- Sc3CoGa3Ge2 (P-62m): r2SCAN+rVV10 atomic volume 16.5 Å³ per atom